First-principles data

According to DFT (r2SCAN), LiHS (space group P4_122, No. 91) has a magnetization M of 0.0 μ_B/atom.
At the r²SCAN+rVV10 level, CsTaO3 (space group Pm-3m) shows a magnetization M of 0.0 μ_B/atom.